optB88-vdW//rev-vdW-DF2 gives the reaction Rh(C2H4)2(Cp)* → Rh(C2H4)2* + (Cp)* on Rh(211) precovered with 11.2 H per nm² (slab area 1.78 × 10⁻¹⁴ cm² per cell) (remark: the same calculation in rev-vdW-DF2 missed its lab check on clean surfaces' barriers; no saddle, as the path falls straight to the products) an energy of the proposed path's top relative to the gas-phase reactant of -1.87 eV.
r2SCAN ΔSCF on r2SCAN+rVV10 geometries predicts that a surface Hf atom (bonded to 6 O; 0.8 Å below the adsorbate-free surface's top heavy atom) beside intact adsorbed BF3 on bare (001) surface of monoclinic HfO2 (adsorption density 0.95 nm⁻²) (remark: its lab check passed, but had no case like this; the surface is metastable, as it has a lower form; partly dissociated, with a bond stretched by over 18%; its calibration, in a metal, may not carry over; at best metastable, as a reacted form is lower; a bond of the surface opens; less sure for a transition metal in a compound) has a core-level Hf 4f7/2 binding energy (from the vacuum level of the adsorbate-free surface, calibrated to one measured line) of 22.19 eV.
r2SCAN ΔSCF on r2SCAN+rVV10 geometries gives a Ru atom (bonded to 3 O of the surface) of the adsorbed product of the step O-H* + O-Ru(EtCp)* → (O)2Ru* + EtCpH (earlier: Ru(EtCp)(dmpd) binds at O-H and loses dmpd as Hdmpd; dmpd = 2,4-dimethylpentadienyl) on amorphous SiO2 surface at a coverage of 4.1 OH per nm² (adsorption density 0.69 nm⁻²) (remark: not checked against measurements; one small patch, and a learned potential made the glass; the surface is metastable, as it has a lower form; the product may have lower forms; less sure, as electrons probably drifted into a level that the hole pulls down; about the mean of a spin-split line; functionals disagree widely; less sure for a transition metal in a compound) a core-level Ru 3d5/2 binding-energy shift (relative to Ru bonded to 10 C in gaseous Ru(EtCp)(dmpd)) of 3.14 eV and a final-state (screening) part of the Ru 3d5/2 shift (relative to Ru bonded to 10 C in gaseous Ru(EtCp)(dmpd)) of 0.68 eV.
ωB97X-D3(BJ) gives the gas-phase ligand exchange YCl3 + SiH(CH3)3 → YHCl2 + SiCl(CH3)3 a reaction entropy at 298 K and 1 bar of 11.9 J/(mol K) and a zero-point contribution to the reaction enthalpy of -7.6 kJ/mol.
HSE06 gives vanadium incorporated on the carbon sublattice in Si2CN4 (Aea2, No. 41) (Δμi = 0 for all elements, relative to the elemental phases) (remark: a hybrid suits this metal reservoir poorly; not checked against measurements) a formation energy with Fermi level in mid gap of 1.04 eV, a most stable charge with Fermi level in mid gap of 0.00 e, a formation energy with Fermi level at valence band top (charge +1) of -1.16 eV, a formation energy with Fermi level at valence band top (charge 0) of 1.04 eV, a formation energy with Fermi level at valence band top (charge -1) of 4.92 eV and a formation energy with Fermi level at valence band top (charge -2) of 8.89 eV.
PBEsol on rescaled r2SCAN geometries gives an isolated 1.06 nm thick (100) slab of TiN (Fm-3m, No. 225) (slab of 5 atomic layers, ordered Cl adlayer (5.6 atoms/nm²) on the top surface) (remark: not checked against measurements) an adsorption energy per Cl atom (against ½ Cl2, negative if bound, without zero-point energy) of -1.99 eV.
r2SCAN-D4//ωB97X-D3(BJ) predicts that the gas-phase dissociative electron attachment e⁻ + IrCp(vtms)(CO) → IrCp(vtms)⁻ (rearranged) + CO (vtms: vinyltrimethylsilane) (remark: not checked against measurements) has a thermochemical threshold energy at 0 K of 1.60 eV.
PBE0-D3(BJ)//ωB97X-D3(BJ) predicts that the gas-phase ligand exchange NbH3F2 + BH3 → NbH4F + BH2F (remark: not checked against measurements) has a reaction enthalpy at 298 K of 79.4 kJ/mol.
PBEsol ΔSCF on r2SCAN+rVV10 geometries predicts that a C atom (bonded to 2 C, and to 3 Cu of the surface; one of 2 alike) of intact adsorbed 3-hexyne on clean Cu(111) (adsorption density 0.67 nm⁻²) (remark: its lab check passed, but had no case like this) has a core-level C 1s binding energy (from the Fermi level, calibrated to one measured line) of 283.93 eV.
DD-r2SCAN predicts that a hafnium–oxygen defect pair (Hf_Y–O_i) in bixbyite Y2O3 (most stable geometry for each charge state) (remark: not checked against measurements) has a lowest principal value of the elastic dipole (positive if it expands the crystal) (charge -1, Fermi level at the valence band top) of -3.3 eV, a middle principal value of the elastic dipole (positive if it expands the crystal) (charge -1, Fermi level at the valence band top) of 0.2 eV and a highest principal value of the elastic dipole (positive if it expands the crystal) (charge -1, Fermi level at the valence band top) of 2.5 eV.
binary-encounter-Bethe (BEB) theory on G0W0 levels//ωB97X-D3(BJ) predicts that gaseous Ir(allyl)(CO)3 (name: (allyl)tricarbonyliridium) (remark: not checked against measurements) has an electron-impact ionization rate coefficient (Maxwellian electrons, kT = 2 eV) of 8.5e-16 m³/s, an electron-impact ionization rate coefficient (Maxwellian electrons, kT = 3 eV) of 5.7e-15 m³/s, an electron-impact ionization rate coefficient (Maxwellian electrons, kT = 5 eV) of 3.3e-14 m³/s and an electron-impact ionization rate coefficient (Maxwellian electrons, kT = 10 eV) of 1.6e-13 m³/s.
DD-PBE0 on HSE06 geometries predicts that a manganese–vacancy defect pair (Mn_Ga–V_N) in wurtzite GaN (P63mc, No. 186) (charge +1, spin 2, about Cs symmetry, nucleus: Ga with 4 N at 1.94 to 1.98 Å, 3.19 Å from the atom with the most spin, mean of 2 alike) has a quadrupole coupling eQVzz/h of ⁶⁹Ga of 9.45 MHz and a net spin on the atom (in its Voronoi cell) of 0.010 electrons.
HSE06 ΔSCF on r2SCAN geometries gives a Zn atom (neighbours O at 1.86, 1.91, 2.01 and 2.17 Å; nearest metal In at 3.10 Å; 3.87 Å from the defect) at interstitial H (charge +1; as a hydroxyl; nearest metals Ga at 2.7 Å, Ga at 2.7 Å, In at 2.8 Å, In at 2.8 Å and In at 3.0 Å) in amorphous In-Ga-Zn oxide (In:Ga:Zn = 4:1:1) (remark: not checked against measurements; a learned potential made the glass; without the cell's charged background, about 0.2 eV higher per unit of positive charge) a core-level Zn 2p binding-energy shift (relative to its element's mean in the defect-free film) of -0.47 eV.
HSE06 on r2SCAN geometries predicts that an O atom (bonded to 1 Ga and 2 Zn; 2.95 Å from the defect) at an O vacancy (charge +2; the missing O was bonded to 1 Ga and 3 Zn; nearest metals Ga at 1.8 Å, Zn at 2.2 Å, Zn at 2.3 Å, Zn at 2.3 Å and Zn at 3.1 Å) in gallium zinc oxide (amorphous, 1 Ga per 2 Zn) (remark: such values missed their lab check; a learned potential made the glass) has a quadrupole coupling C_Q of ¹⁷O of 6.18 MHz.
r2SCAN+rVV10 predicts that SiMe3Cl adsorbed on Ge(111), with one H on each top Ge atom (associative (non-dissociative) adsorption at 0.80 nm⁻²) has a net Bader charge on the adsorbate of -0.01 e and a vacuum level shift on adsorption of -0.28 eV.
rev-vdW-DF2 gives the reaction Al(dmap)Cl* → Al(dmap)* + Cl* on Al/Cu-terminated η2-CuAl(001) (axes b < c < a) (dmap: 1-dimethylamino-2-propoxide) (remark: this method missed its lab check; the saddle has no imaginary mode on a rigid slab) an activation barrier from the adsorbed reactant of 0.42 eV.
optB86b-vdW on r2SCAN geometries gives Hf migration by the vacancy mechanism in Ti2N (P42/mnm) (on Ti's site, paired with a vacancy of Ti, rich limits set by the pure elements or spontaneous vacancies, ignoring other compounds) (remark: the same calculation in r2SCAN missed its lab check; diffusion in real samples may be far faster) an activation energy of diffusion with equilibrium vacancies (Ti-rich) of 6.08 eV and an activation energy of diffusion with equilibrium vacancies (N-rich) of 3.91 eV.
rev-vdW-DF2 predicts that *MoN(PF3)3 → *MoN(PF3)2 + *PF3 on β-Mo2N(001) (Mo/N-terminated) (remark: this method puts whole depositions too far uphill; the program warned about an electronic state) has a reaction energy (each species adsorbed separately) of -0.08 eV.
ωB97M-V/SMD//B3LYP-D4 gives the aqueous Al(OH)2(H2O)-PH2 + HBr reaction (Al–P cleavage, AlP cluster model) (pathway with the new ligand coordinating to the metal first, 3 additional explicit waters, preformed etchant complex at 1 mol/L) (remark: this method missed its lab check; includes the metal's uptake of water; the metal may hold too few waters) an electronic energy of the product complex relative to the separated reactants of -130.6 kJ/mol.
r2SCAN gives an O atom (bonded to 2 In and 2 Zn; 2.75 Å from the defect) at an O vacancy (charge +2; the missing O was bonded to 4 In; nearest metals In at 2.3 Å, In at 2.4 Å, In at 2.4 Å, Zn at 2.8 Å and In at 3.3 Å) in amorphous oxide with a metal composition of In:Ga:Zn = 1:1:2 (remark: not checked against measurements; a learned potential made the glass; includes a lasting rearrangement of the glass; without the cell's charged background, about 0.2 eV higher per unit of positive charge; with the core hole its sign may differ) an initial-state O 1s binding-energy shift (relative to its element's mean in the defect-free film) of -0.08 eV and an initial-state O 1s binding-energy shift (relative to the same atom without the defect) of 0.29 eV.
r2SCAN+rVV10 gives Sr-doped polar orthorhombic Hf0.5Zr0.5O2 (Pca2₁) with Sr on 6.25% of cation sites and charge-compensating vacancies on 3.12% of O sites (coherently strained (001) film, +2% biaxial, disorder represented by one Hf15Zr15Sr2O62 quasirandom cell, single ferroelectric domain, 1-axis long, 3-axis parallel to the fluorite-referenced polarization) (remark: not checked against measurements) a piezoelectric constant d33,f of a clamped film (along its normal) of -6.26 pm/V.
RPBE//rev-vdW-DF2 predicts that the reaction chd* → cyclo[CH2CHCHCHCHCH]* + H* on Ru(0001) precovered with 5.9 Cl per nm² (1.02 nm² cell, chd: 1,3-cyclohexadiene) (remark: not checked against measurements) has a reaction energy (each species adsorbed separately) of -0.24 eV.
LAK on r2SCAN geometries gives heavily doped InGaZnO4 (R3m) in which 1.4×10²¹ tellurium atoms per cm³ replace 11.1% of the indium atoms (host crystal with unmixed Ga and Zn layers at its undoped r2SCAN lattice constants, regularly spaced neutral dopants on sites with mirror symmetry only, without spin-orbit effects) (remark: not checked against measurements; another form is close in energy, and other methods may prefer it) a band velocity relative to the undoped band's (corrected for the array's band folding, at the Fermi surface) of 0.90, a spectral weight kept by the unfolded band (at the Fermi surface) of 86 %, a share of the band on Te (at the Fermi surface) of 4.4 % and a share of the band on the replaced atom before doping (at the Fermi surface) of 2.9 %.
r2SCAN predicts that O_i in the interfacial region of SiO2 on Si(110) (3.2 Å into the amorphous SiO2 from interface 1, bonded to 2 Si at charge 0, bonded to 1 H + 1 Si at charge -2, Fermi level at the VBM of Si, against O2 molecules) (remark: one site in one model; its rebonding leaves an atom further out short of a bond; not checked against measurements) has a formation energy (charge -1) of -0.94 eV.
PBEsol on r2SCAN geometries gives a single Co interstitial in amorphous SiOₓ, x = 1.75 (q = -1, midgap Fermi level, mean over the most stable site in each supercell) (remark: not checked against measurements; the glass is a bond-switching model; this method may prefer other sites) a solution energy (against bulk Co) of 4.00 eV and a solution energy (against a free Co atom) of -1.82 eV.
LDA on PBEsol geometries predicts that S randomly substituted for Ir in Ir (Fm-3m, No. 225) (defect-to-lattice-site ratio 2.9:100) (remark: not fully relaxed) has a density of states at the Fermi level of 0.89 states/(eV atom).
r2SCAN+rVV10 predicts that MoF6 adsorbed on the clean Ta(110) surface (associative (non-dissociative) adsorption at 0.81 nm⁻²) (remark: partly dissociated, with a bond stretched by over 18%; at best metastable, as a reacted form is lower in r2SCAN+rVV10) has a net Bader charge on the adsorbate of -1.69 e, a work function change on adsorption of 0.57 eV and a magnitude of the adsorbate's Hirshfeld spin moment of 1.99 μB.
PBEsol predicts that hydrogen incorporated on the nitrogen sublattice in beta-Si3N4 (N site at 2c on the 3-fold axis, defect charge -2, H off-site, resembling an interstitial adjacent to a vacancy) (remark: rough, as an atom is too loosely held to be harmonic) has a stretching force constant between H and Si (the nearest Si among the neighbors of H and of its starting site) of 6.4 eV/Å², a stretching force constant between H and Si (the 2nd nearest Si among the neighbors of H and of its starting site) of 2.1 eV/Å², a stretching force constant between H and N (the nearest N among the neighbors of H and of its starting site) of 3.2 eV/Å², a stretching force constant between H and N (the 2nd nearest N among the neighbors of H and of its starting site) of 2.9 eV/Å², a stretching force constant between H and N (the 3rd nearest N among the neighbors of H and of its starting site) of 1.6 eV/Å² and a stretching force constant between H and Si (the 3rd nearest Si among the neighbors of H and of its starting site) of 1.6 eV/Å².
HSE06 (partly with r2SCAN force constants) + T-matrix and Boltzmann transport predicts that fluorine at an interstitial site in ZnInGaO4 (R3m, No. 160) (ordered model, q = -1, n_def = 1×10²⁰ cm⁻³, without phonon-carrier scattering) (remark: the same calculation in r2SCAN missed its lab check on dopants that give free carriers; the defect's scattering is probably a little low; the real, disordered material conducts heat much less well) has a lattice thermal conductivity at 300 K (along c) of 15.8 W/(m K).
ωB97M-V//r2SCAN+rVV10 predicts that the reaction La* + Cl* + Htfac(g) → La(tfac)* + HCl(g) (tfac = trifluoroacetylacetonate) at a top La atom (originally bonded to 8 Cl) on LaCl3(10-10) (1.96 nm² cell) (remark: not checked against measurements) has a reaction energy of the ligand's uptake of -0.22 eV.
RPA on r2SCAN's orbitals gives an extra K atom in amorphous Ta3N5 (charge +1, mean over cells) (remark: not checked against measurements; a learned potential made the glass; a lower path may be missing; the glass settles at the lowest site, which raises the barrier; from 1 of 2 cells) a change from r2SCAN in the barrier to migrate 10 Å from its lowest site of -0.02 eV.
r2SCAN predicts that a Zn atom (bonded to 5 O; 3.33 Å from the defect) at an O vacancy holding one H (charge +1; as H on metal; the missing O was bonded to 2 In and 2 Zn; nearest metals Zn at 1.8 Å, In at 2.2 Å, In at 2.2 Å, Zn at 2.9 Å and Zn at 3.5 Å) in amorphous oxide with a metal composition of In:Ga:Zn = 5:1:3 (remark: not checked against measurements; a learned potential made the glass; without the cell's charged background, about 0.2 eV higher per unit of positive charge; with the core hole its sign may differ) has an initial-state Zn 1s binding-energy shift (relative to its element's mean in the defect-free film) of -0.06 eV and an initial-state Zn 1s binding-energy shift (relative to the same atom without the defect) of -0.04 eV.